Simulation summary

Compound  Symmetry  System  Theory  Calculated bandgap [eV]
Y2Pt2NiPdIn2  P3m1  (1,1) superlattice  MN12-SX  0.0